First-principles data

Task: estimate the LDA+SOC result for tetragonal AuFRaS (P4/nmm, no. 129) (remark: doubtful: it includes the strain energy of another functional's geometry).
Answer: formation energy from the elements -1.93 eV atom⁻¹

Task: estimate the LAK result for BePd2 (I4/mmm).
Answer: volume 13.2 A^3/atom